PET-OMat-S (machine-learned potential) run on Ti₂Si₃ (P-4c2) finished: bulk modulus B0 = 110 GPa